Calculated properties

formula, space group, case, method, remark, result
VPbO4, Cmmm, -, LAK, not the ground state; doubtful: it includes the strain energy of another functional's geometry, energy of formation -1.83 eV per atom
MoWSe3Te, "P3m1, no. 156", "(0001) in-plane biaxial strain of +1.6%, no out-of-plane cell relaxation", rev-vdW-DF2, -, mean distance to the nearest neighbour 2.590 Å; shortest distance from W to its first shell of neighbours 2.561 Å; longest distance from W to its first shell of neighbours 2.727 Å
ZrCr2CN2, "I4mm, no. 107", "biaxial ε∥ = -2.4%, (001) plane", DFT (r2SCAN), -, lattice constant a 3.023 Å; lattice constant c 13.18 Å; density 6.487 g/cm³; mean distance to the nearest neighbour 2.069 Å; shortest distance from Cr to its first shell of neighbours 1.986 Å; longest distance from Cr to its first shell of neighbours 2.230 Å
TiCd2GeO6, "R3, no. 146", -, DFT (PBE), -, computed smallest direct gap 2.311 eV
Ga4As3P, Cm, -, DFT-LDA, -, volume 21.5 Å³ per atom
L10 ZnPd, -, +1.6% uniaxial strain parallel to [001], rVV10, -, "density of states within about 0.2 eV of the Fermi level 0.223 states/eV per atom; mean Fermi velocity 11.19 10⁵ m/s; energy relative to the unstrained cell 0.758 meV/atom; uniaxial stress, positive in tension 1.180 GPa"
Ir2GeSi, "P4/mmm, no. 123", -, DFT (PBEsol), without LO-TO splitting, top optical phonon 397 cm⁻¹
δ-niobium nitride, -, -, PBE+SOC, doubtful, mean Fermi velocity 8.085 10⁵ m/s